gas-phase reaction Rh(iPr-amd)(CO)2 + H2 → RhH(CO)2 + HiPr-amd, iPr-amd: N,N'-diisopropylacetamidinato by transition-state theory on PBE0-D3(BJ) (remark: not checked against measurements; the saddle lies below the separated products; oxidative addition wasn't searched) → log10(k_obs/s⁻¹) under pseudo-first-order conditions, 100 Pa co-reactant, 200 °C -5.1, log10(k_obs/s⁻¹) under pseudo-first-order conditions, 100 Pa co-reactant, 300 °C -3.6, log10(k_obs/s⁻¹) under pseudo-first-order conditions, 100 Pa co-reactant, 400 °C -2.5